r²SCAN run on FePd2PtNi4 (Pmmm) finished: magnetic moment = 0.93 μB per atom
mTASK run on TlSbF4 (C2) (remark: doubtful) finished: reciprocal of the direction-averaged inverse hole effective mass = 1.979 m_0